[r²SCAN+rVV10] CsPbAs (P3m1): bulk modulus B = 25 GPa
[r²SCAN+U] La2MgVO6 (P21/c): calculated direct band gap = 1.10 eV